Calculated properties

At the PBE level, ordered ZnSe0.5Te0.5 in Pm (Pm ordered phase, 44% dissimilar pairs) (remark: doubtful: it includes the strain energy of another functional's geometry) shows a configurational energy relative to the ordered Pm structure containing 56% unlike pairs of 5.896 meV per atom.